Formula	Symmetry	System	Theory	Cell volume per atom [Å³ per atom]
Ba₂ZrSnO₆	Fm3̄m	uniaxial strain ε = -0.75% along [111]	rigid-ion Morse (force field)	14.3